Calculated properties

compound  space group  case  theory  result
CeRhSn  #189  -  r2SCAN  formation energy -0.9 eV atom⁻¹
Cu2Au6Ge  C2/m  -  r2SCAN  product of resistivity and electron mean free path along the least favourable axis 15.1 ×10⁻¹⁶ Ω m²
K2CeSb2S6  C2/m  -  r2SCAN+rVV10  mean energy of the filled antimony 5s states measured from the valence band edge -7.81 eV; n(Sb 5p) per atom summed over filled states 2.2; n(S 3p) per atom summed over filled states 4.7; mean energy of the filled sulfur 3p states measured from the valence band edge -2.39 eV
barium monoferrite (BaFe$_{2}$O$_{4}$)  #182  -  r2SCAN+U  avg. Bader vol. (Ba) 26.4 Å^3; avg. Bader vol. (Fe) 10.1 Å^3; avg. Bader vol. (O) 16.5 Å^3
FeGeMnTa  #216  -  r2SCAN  average Bader charge of Ta 1.01 e; average Bader charge of Mn -0.19 e; average Bader charge of Fe -0.45 e; average Bader charge of Ge -0.36 e
AgGdRaSe$_{3}$  #63  -  r2SCAN+rVV10  maximum spin moment within an atomic sphere 6.99 μB; total energy of the lowest non-AM ordering minus that of the lowest AM ordering -0.5 meV per magnetic atom
Ca2MgIn6  P-3m1  -  r2SCAN  unscreened free-electron (Drude) plasma energy 4.98 eV; smallest principal Drude plasma energy ħω_p 3.69 eV; energy of the lowest plasmon mode 11.16 eV; plasmonic figure of merit −ε′/ε″ at 633 nm 0.51; solar absorptivity of the opaque material 28 %; visible transmittance T$_{vis}$ at a film thickness of 10 nm 20 %
MnNi5Zn4  P4/mmm  -  r2SCAN  lightness in the CIE L*a*b* color space 79; colour parameter a* -1; color parameter b* 11; CIELAB chroma C* 11
Lu$_{2}$O$_{5}$Se$_{2}$Ti$_{2}$  #139  -  r2SCAN  n(O 2p) per atom summed over filled states 4.9; mean energy of the filled oxygen 2p states measured from the valence band edge -4.84 eV; n(Se 4p) per atom summed over filled states 4.6; mean energy of the filled selenium 4p states measured from the valence band edge -1.81 eV
CrRuIr6  P4/mmm  -  r2SCAN  volume scaling exponent of the magnetic moment 2.12; inverse volume compressibility 334 GPa
AlAu$_{4}$CaSc$_{2}$  #166  -  r2SCAN  reflectivity (450 nm) 48 %; reflectivity (550 nm) 59 %; reflectivity (633 nm) 62 %; reflectivity (650 nm) 62 %
TiTaGe2As2  P4mm  -  r2SCAN  average Bader charge of Ti 1.42 e; average Bader charge of Ta 1.33 e; average Bader charge of Ge -0.48 e; average Bader charge of As -0.89 e
FGdO$_{3}$Te  #11  -  r2SCAN  Te–O nearest-neighbor distance 1.84 Å; Gd–F nearest-neighbor distance 2.24 Å
Cu$_{3}$HfTe$_{4}$  #215  -  r2SCAN+rVV10  ε′(633 nm) 7.9; ε$_{2}$ at 633 nm 0.73
Eu$_{2}$O$_{2}$Te  #139  -  HSE06  calculated E$_{g}$ (one spin channel) 2.48 eV
RuTcZr$_{2}$  #225  99Ru nuclear gamma resonance (NGR) spectrum  r2SCAN  Ru Mössbauer shift δ (w.r.t. Ru metal) -0.02 mm/s; nuclear quadrupole coupling constant of ruthenium 0.00 mm/s
KNiPu2S4  Cmcm  -  r2SCAN  nickel 3d density of states at the Fermi energy per eV per nickel atom 1.14; plutonium 6d density of states at the Fermi energy per eV per plutonium atom 0.098; plutonium 5f density of states at the Fermi energy per eV per plutonium atom 0.52; sulfur 3p density of states at the Fermi energy per eV per sulfur atom 0.065
Ga$_{3}$GePt$_{12}$  #123  -  r2SCAN  average interband contribution to Im(ε) in the 800–2500 nm range 22
Li2TlLaBr6  R3  -  r2SCAN shifted to the HSE06 gap + spin-orbit coupling  E$_{onset}$ (direct absorption, α = 1/μm) 4.63 eV; calculated absorption threshold measured from the band-gap energy 0.15 eV; E$_{onset}$ (direct absorption, α = 10/μm) 5.25 eV; α$_{dir}$(589 nm) 0.00 per μm; ideal solar conversion efficiency of a 0.5 micron thick PV cell without phonon-assisted absorption 0.0 %
CuNi$_{3}$  #12  -  r2SCAN  saturation magnetization 0.53 T; spin polarization at E$_{F}$ -65 %
Bi$_{2}$ErNa$_{3}$Se$_{6}$  #12  -  r2SCAN+rVV10  hole eff. mass (4° from a) 0.28 mₑ; b-axis hole effective mass 0.82 mₑ; m* of holes at 4° from the normal to (001) 1.5 mₑ
Cr$_{3}$NbS$_{8}$  #166  -  r2SCAN  saturation magnetization 0.36 T; spin polarization at E$_{F}$ 84 %
YAu4  I4/m  -  r2SCAN  formation energy -0.6 eV atom⁻¹
Sc3Rh2Au  P4/mmm  -  r2SCAN  Drude plasma energy ħΩ_p 5.02 eV; square root of the mean-square Fermi velocity 6.00 ×10⁵ m/s; ρ$_{0λ}$ product 12.6 ×10⁻¹⁶ Ω m²; minimum plasma frequency 4.42 eV; plasma frequency along the direction where it is highest 6.05 eV; figure of merit ρλ along the optimal transport axis 9.34 ×10⁻¹⁶ Ω m²
Ge$_{2}$KSe$_{4}$  #8  -  r2SCAN+rVV10  energy above the convex hull 0.0 meV atom⁻¹; atomisation energy per atom 3.46 eV atom⁻¹; density ρ 4.14 g/cm³
B$_{4}$Os$_{5}$Sc$_{2}$  #55  -  r2SCAN  volume-normalized absorption cross section of a small nanosphere in water (400–700 nm) 5.7 μm²/μm³; volume-normalized absorption cross section of a small nanosphere in water (700–1350 nm) 1.8 μm²/μm³
FeSbTe  #14  121Sb nuclear gamma resonance (NGR) spectrum  r2SCAN  Sb isomer shift δ (vs. InSb) -0.47 mm/s; nuclear quadrupole coupling constant of antimony 14.29 mm/s; main component V$_{zz}$ of the EFG tensor at Sb -32.6 ×10²¹ V/m²; electric field gradient asymmetry η at the antimony nucleus 0.70
Cl$_{6}$HgLi$_{2}$Mn  #146  -  r2SCAN+U  formation energy -1.5 eV atom⁻¹
CdCl$_{6}$RbTi  #9  -  r2SCAN+U+rVV10 shifted to the HSE06 gap  calculated absorption threshold measured from the band-gap energy 0.23 eV; E$_{onset}$ (direct absorption, α = 10/μm) 4.85 eV; α$_{dir}$(589 nm) 0.00 per μm; ideal solar conversion efficiency of a 0.5 micron thick PV cell without phonon-assisted absorption 2.4 %
Fr$_{2}$Mg$_{2}$Te$_{3}$  #12  -  r2SCAN+rVV10  electron mass 8° off the a-axis 0.22 mₑ; electron effective mass along the b axis 0.24 mₑ; electron mass 8° off the ab-plane normal 0.25 mₑ
In2 La1 Y1 Zn2  P-3m1, #164  -  r2SCAN  average Bader charge of La 1.38 e; average Bader charge of Y 1.57 e; average Bader charge of Zn -0.55 e; average Bader charge of In -0.92 e
ScPd6Cu  P4/mmm  -  r2SCAN  ε$_{2}$^inter(0.5 eV) 101; ε$_{2}$^inter(0.75 eV) 47; ε$_{2}$^inter(1 eV) 30; ε$_{2}$^inter(1.25 eV) 23; ε$_{2}$^inter(1.5 eV) 19; ε$_{2}$^inter(2 eV) 19